{"formula": "Cl_i point defect near the interface of a-SiO2 on a-InGaZnO4", "case": "0.1 Å into the amorphous InGaZnO4 from interface 2, bonded to 1 O at charge +1, bonded to 1 In + 1 Si at charge -1", "xc": "DFT-HSE06", "remark": "one site in one model; this method missed its lab check", "effective Hubbard correlation energy U of the defect at charge 0 [eV]": -1.00}
{"formula": "RuTi", "sg": "Pm-3m, no. 221", "case": "C(i) center, most stable site, C next to 2 Ru and 4 Ti, C taken from CH4 with release of H2", "xc": "DFT-r2SCAN", "remark": "not checked against measurements", "solution energy E_sol excluding zero-point energy [eV]": 2.80, "solution energy E_sol including zero-point energy [eV]": 2.25}
{"formula": "InP", "sg": "F-43m", "case": "ordered alloy with N on 1 of 8 P sites, neutral In8P7N cell of symmetry F-43m, in shear on (111) along [11-2], other stresses relaxed", "xc": "DFT-r2SCAN", "d(In–P) of the most stretched bond at shear strain γ = 35% [Å]": 2.752}
{"formula": "CH adsorbed on Si-terminated tetragonal WSi2(112) precovered with 12.1 O per nm²", "case": "1.24 nm² cell", "xc": "r2SCAN+rVV10//rev-vdW-DF2", "remark": "the same calculation in rev-vdW-DF2 missed its lab check on clean surfaces; the surface itself rearranges; the layer rearranges into a higher form than its reference, and a lower one may exist; may include a further rebuilding of the surface", "formation energy referenced to gas-phase CH4 and H2 [eV]": 1.65, "adsorption energy relative to that on the clean surface (positive = destabilized) [eV]": 0.85}
{"formula": "gaseous V(OH)(OEt)3", "case": "name: triethoxo(hydroxo)vanadium", "xc": "G0W0@ωB97X-D3(BJ)//ωB97X-D3(BJ)", "remark": "not checked against measurements", "electron binding energy of occupied level 1, numbered downward from the highest with degenerate levels taken together [eV]": 8.1, "electron binding energy of occupied level 2, numbered downward from the highest with degenerate levels taken together [eV]": 10.1, "electron binding energy of occupied level 3, numbered downward from the highest with degenerate levels taken together [eV]": 10.7, "electron binding energy of occupied level 4, numbered downward from the highest with degenerate levels taken together [eV]": 11.0, "electron binding energy of occupied level 5, numbered downward from the highest with degenerate levels taken together [eV]": 11.5, "electron binding energy of occupied level 6, numbered downward from the highest with degenerate levels taken together [eV]": 11.8}
{"formula": "bare Cu(111)", "case": "C atom (bonded to 2 H and 2 C) of intact adsorbed (3-aminopropyl)triethoxysilane, coverage 0.67 per nm²", "xc": "PBEsol ΔSCF on r2SCAN+rVV10 geometries", "remark": "not checked against measurements", "core-level C 1s binding-energy shift (relative to C bonded to 2 H and 2 C in gaseous APTES, after adding the adsorbate-free surface's work function) [eV]": -0.47}
{"formula": "RhSi", "sg": "Pnma, no. 62", "case": "Cu(Rh) center", "xc": "DFT-r2SCAN", "remark": "not checked against measurements", "solution energy of Cu relative to bulk Cu and bulk Rh [eV]": 1.66}
{"formula": "hydroxylated α-Al2O3(0001) slab carrying 15.3 bridging OH groups per square nanometre", "case": "reaction O-H* + O-Mg(OH)* → (O)2Mg* + H2O (condensation; following O-H* + MgCp2 → O-Mg(C5H5)* + CpH and then O-Mg(C5H5)* + H2O → O-Mg(OH)* + CpH; the grafted Mg is bonded to one O and two OH of the surface), 1.37 nm² cell", "xc": "transition-state theory on RPBE//r2SCAN+rVV10", "remark": "not checked against measurements; the products lie above the transition state", "lg(k/s⁻¹) for passage through the transition state at 100 °C": 8.8, "lg(k/s⁻¹) for passage through the transition state at 200 °C": 9.6, "lg(k/s⁻¹) for passage through the transition state at 300 °C": 10.2, "lg(k/s⁻¹) for passage through the transition state at 400 °C": 10.5}
{"formula": "hexagonal La2O3", "sg": "P-3m1", "case": "Si on La's site next to Sr on La's site, charge -2, C1 symmetry", "xc": "RPBE at r2SCAN's lattice", "remark": "the structure may be metastable in r2SCAN", "average distance between the defect Si atom and 2 neighboring O atoms [Å]": 1.734}
{"formula": "gaseous Ir(acac)(NH2)2(cod)", "case": "acac: acetylacetonate, cod: 1,5-cyclooctadiene", "xc": "ωB97X-D3(BJ)", "permanent electric dipole moment (μ) [D]": 4.45}
{"formula": "bare Si(100), with buckled dimers (p(2×2))", "case": "one impact of a neutral 25 eV C atom, incident along the normal, aimed at a point 0.1 Å from the highest Si atom, on a line that passes 0.10 Å from Si at the top and 1.82 Å from Si 1.4 Å below the top, slab at 0 K", "xc": "r2SCAN molecular dynamics", "remark": "one trajectory, not a mean", "maximum depth d_max of C below the topmost host atom (negative above it) [Å]": -0.99, "minimum projectile–Si distance along the trajectory [Å]": 1.09, "highest recoil energy among the slab's silicon atoms [eV]": 21.44}
{"formula": "Ru(C2H5)Cp(CO)2 adsorbed on Ru(10-15) precovered with 8.9 O per nm²", "case": "1.69 nm² cell", "xc": "rev-vdW-DF2", "remark": "the layer rearranges into a higher form than its reference, and a lower one may exist; the layer has a lower arrangement that the search missed; the search may have missed a lower arrangement of the layer", "net adsorbate charge (Bader partitioning of the electron density) [e]": 0.08, "ΔΦ (after minus before adsorption) [eV]": -0.56, "ω_max of the adsorbate (harmonic) [cm⁻¹]": 3161}
{"formula": "Si2Cl6 adsorbed on Si-terminated tetragonal MoSi2(112) precovered with 2.4 (CH3)3CN per nm²", "case": "1.65 nm² cell", "xc": "RPBE//rev-vdW-DF2", "remark": "the same calculation in rev-vdW-DF2 missed its lab check on clean surfaces", "adsorption energy (negative values indicate binding) [eV]": 0.38}
{"formula": "atomic Br adsorbed on Al-terminated D023-ZrAl3(110)", "xc": "RPBE//rev-vdW-DF2", "remark": "the same calculation in rev-vdW-DF2 missed its lab check", "adsorption energy (negative values indicate binding) [eV]": -3.22, "formation energy referenced to gas-phase HBr and H2 [eV]": -1.63}
{"formula": "the aqueous oxidation of the Si-Si bond of Si(OH)3-Si(GeH3)3 (a cluster model of SiGe) by HO2⁻", "case": "3 further explicit waters, etchant at 1 mol/L, multistep oxidation", "xc": "LC-ωPBE-D3(BJ)/SMD//B3LYP-D4", "remark": "this method missed its lab check", "overall free-energy barrier ΔG‡ (25 °C, largest climb from the reactants or any earlier minimum) [kJ mol⁻¹]": 70.2, "log₁₀(k_TST/s⁻¹) per bond (25 °C, [etchant] = 1 M)": 0.5}
{"formula": "IrO2", "sg": "P42/mnm, no. 136", "case": "rutile-type structure, in shear on (110) along [001], other stresses relaxed", "xc": "DFT-r2SCAN", "E_strain at shear strain γ = 21% [meV per atom]": 166.0, "E_strain at shear strain γ = 24.5% [meV per atom]": 223.9, "E_strain at shear strain γ = 28% [meV per atom]": 289.9}
{"formula": "α-cristobalite SiO2(101) surface with 4.9 single silanol groups per nm²", "case": "band of the Ga-O stretch of O bonded to Ga and Hf (mixed with the bend of OH bonded to Hf; the lower in wavenumber of 2 such; 2 modes per cell) at the reacting site after the step Hf-O-H* + GaMe3 → Hf-O-GaMe2* + CH4 (earlier: HfCl4 binds at O-H and loses Cl as HCl, then H2O replaces the grafted group's Cl with OH, releasing HCl (three times)), 1.6 nm² cell", "xc": "r2SCAN+rVV10", "remark": "the product may have lower forms", "⟨d⟩ of the stretching bonds [Å]": 1.917, "longitudinal interatomic force constant (Cartesian IFC) of the bond [eV/Å²]": 8.7}
{"formula": "a single Ta adatom on Pt(111) under 1.5% of biaxial compression", "xc": "DFT-PBEsol", "remark": "the same calculation in r2SCAN+rVV10 missed its lab check on metal adatoms", "atomic adsorption energy with respect to the isolated atom (negative means binding) [eV]": -8.498}
{"formula": "Al3Ni", "sg": "Pnma", "case": "interstitial O next to a vacancy of Al, vacancy on the 4c Al site", "xc": "DFT-PBEsol", "remark": "not checked against measurements; a lower pair with a displaced host atom isn't counted", "relative formation energy of O (most stable site = 0) under extreme Al-rich conditions, at which a native defect forms at no energy cost [eV]": 2.53, "relative formation energy of O (most stable site = 0) under extreme Ni-rich conditions, at which a native defect forms at no energy cost [eV]": 1.13, "formation energy relative to the most stable O site, at the midpoint of the chemical potential range [eV]": 1.43}
{"formula": "amorphous In-Zn oxide (In:Zn = 2:1)", "case": "O atom (bonded to 3 In and 1 Zn at 1.98 to 2.52 Å), defect-free, quenched sample 8", "xc": "LAK on r2SCAN geometries", "remark": "such values missed their lab check; a learned potential made the glass", "C_Q(¹⁷O) [MHz]": -2.70}
{"formula": "hafnon (HfSiO4)", "case": "Y(Hf)-Si(Hf) complex, charge -2, spin 1/2, about C1 symmetry, nucleus: Si with 3 O at 1.70 to 1.75 Å, part of the defect and with the most spin", "xc": "DFT-HSE06", "integrated spin magnetization in the atom's Voronoi volume [electrons]": 0.627, "net s-electron spin within the atom's projector augmented-wave sphere [electrons]": 0.257, "integrated p spin density inside the atomic PAW sphere [electrons]": 0.157, "d-orbital spin population in the atom's PAW sphere [electrons]": 0.003}
{"formula": "hydroxylated w-ZnO(0001) with a bridging OH coverage of 5.6 nm⁻²", "case": "surface O atom (bonded to H and Zn, and to Al of the adsorbate; 0.6 Å above the adsorbate-free surface's top heavy atom; one of 2 alike) beside intact adsorbed AlCl3, coverage 0.92 per nm²", "xc": "r2SCAN+rVV10", "remark": "the slab has an unscreened polarization field; partly dissociated, with a bond stretched by over 18%; at best metastable, as a reacted form is lower; a bond of the surface opens", "O-H bond distance [Å]": 0.97, "O-Zn bond distance [Å]": 2.03, "distance from surface O to the bonded Al atom of the adsorbate [Å]": 1.80}
{"formula": "amorphous InGaZnO4 slab bearing 6.9 OH per square nanometer of surface", "case": "band of the Al-O stretch of OH bonded to Al and Zn (mixed with the Al-O stretch of OH bonded to Al and In; one mode per cell) at the reacting site after the step O-AlCl2* + H2O → O-AlCl(OH)* + HCl (earlier: AlCl3 monomer binds at O-H and loses Cl as HCl), 1.2 nm² cell", "xc": "rev-vdW-DF2", "remark": "one small patch, and a learned potential made the glass; the product may have lower forms", "⟨d⟩ of the stretching bonds [Å]": 1.802}
{"formula": "In-substituted GaN in the layered hexagonal phase, kept flat, with In at 8.33% cation-site occupancy", "case": "clamped to the wurtzite phase's (0001) plane at -2% biaxial strain, one quasi-random Ga44In4N48 cell", "xc": "DFT (LDA)", "remark": "not checked against measurements", "lattice parameter a [Å]": 3.118, "c lattice parameter [Å]": 5.547}
{"formula": "Rh(111) (clean surface)", "case": "ordered monolayer of the carboxylic acid C12H25NO2 (R-COOH → RCOO* + ½ H2, R = 11-aminoundecyl), 4.6 molecules per nm², 2 per cell", "xc": "optB88-vdW on rev-vdW-DF2 geometries", "remark": "not checked against measurements", "energy of reaction per attached molecule starting from the unfunctionalised substrate and the gas (negative if downhill) [eV]": -2.28}
{"formula": "amorphous Si40O70 cell representing SiOₓ at x = 1.75", "case": "one HF molecule, at one cell's lowest site, centred 2.61 Å from the nearest atom of the undisturbed glass, closest contact H to O 1.67 Å, at rest", "xc": "r2SCAN+rVV10", "remark": "the glass is a bond-switching model", "highest harmonic vibrational wavenumber of the guest in the rigid glass [cm⁻¹]": 3470, "2nd largest harmonic wavenumber of the guest species with the host immobilized [cm⁻¹]": 740, "3rd highest harmonic frequency from the guest-only partial Hessian [cm⁻¹]": 700, "4th highest harmonic frequency of the guest (host atoms fixed) [cm⁻¹]": 210, "5th highest harmonic frequency of the guest (host atoms fixed) [cm⁻¹]": 100, "6th highest harmonic frequency of the guest (host atoms fixed) [cm⁻¹]": 90}
{"formula": "hexagonal GaN", "case": "Si(Ga)-Mn(Ga) complex, in its lowest form at each charge", "xc": "DFT-HSE06", "remark": "not checked against measurements", "defect relaxation volume for q = 0 [Å3]": -1.4, "slope of the defect formation energy versus biaxial strain in the (001) plane (tensile positive) for charge state 0 [meV/%]": 35, "strain derivative of the defect formation energy under uniaxial tension along [100], charge state 0 [meV/%]": 12}
{"formula": "clean anatase TiO2(101) surface", "case": "ordered monolayer of the phosphonic acid C12H24F3O3P (R-PO(OH)2 → RPO3H* + H*, R = 12,12,12-trifluorododecyl, H* on a surface anion)", "xc": "r2SCAN+rVV10 on rev-vdW-DF2 geometries", "remark": "not checked against measurements; a small difference, which magnifies errors; at one density or more, protons moved, so the layer isn't quite the equation's product", "differential reaction energy per molecule from 3.45 to 3.88 molecules/nm² (negative = favorable) [eV]": -2.5}
{"formula": "substitutional In on one Al site 5.7 Å below the Al-terminated NiAl(100) surface", "xc": "rev-vdW-DF2", "remark": "this method missed its lab check on pure metals; the clean slab may be magnetic", "E_form(In_Al) with respect to InH3(g) − 3/2 H2(g) and solid Al [eV]": -0.50}
{"formula": "reaction Si3H8* → SiH3SiH2* + SiH3* on Si-terminated PtSi(011) (axes b < a < c) precovered with 3.8 CH2CHCH2 per nm²", "case": "1.58 nm² cell", "xc": "harmonic transition-state theory on r2SCAN+rVV10//rev-vdW-DF2", "remark": "the same calculation in rev-vdW-DF2 missed its lab check on clean surfaces' barriers; the layer rearranges into a higher form than its reference, and a lower one may exist; a lower path, on which other bonds change too, may exist", "log10 of the rate constant of the forward reaction in s⁻¹ at 200 °C": -13.9, "log10 of the rate constant of the forward reaction in s⁻¹ at 300 °C": -9.4, "log10 of the rate constant of the forward reaction in s⁻¹ at 400 °C": -6.3, "log10 of the site-normalized backward rate constant in s⁻¹ at unit coverages, 300 °C": -15.4, "log10 of the reactive uptake coefficient at 300 °C, excluding site blocking by the layer": -22.2}
{"formula": "TiSi2", "sg": "Fddd, no. 70", "case": "F randomly substituted for Si, 11.9 per 100 lattice sites, or 18% of the Si sites, atoms at rest, averaged over directions", "xc": "r2SCAN + Kubo-Greenwood on PBEsol geometries", "remark": "the lattice partly rebuilt itself on relaxing", "ρ_res [μΩ cm]": 188, "ρ_res/c (c = defect concentration) [μΩ cm per % of sites]": 16}
{"formula": "the transition state of the gas-phase protolysis ZrCl4 + CH3CH(CH3)OH → Zr(CH3CH(CH3)O)Cl3 + HCl", "case": "singlet path", "xc": "ωB97X-D3(BJ)", "abs(ν_imag) [cm⁻¹]": 452, "net charge of the first reactant fragment from Hirshfeld population analysis [e]": -0.06}